Br2H2S2 (space group P-1, #2) by r2SCAN+D4 -> mass per unit volume 3.01 g/cm3
intermetallic CrMnRuIn (space group F-43m, #216) by r²SCAN -> mass per unit volume 8.57 g/cm3, decomposition energy ΔEd (compound minus competing phases) 87 meV per atom, crystal binding energy relative to isolated atoms 3.92 eV per atom, DOS at the Fermi level 0.42 per eV per atom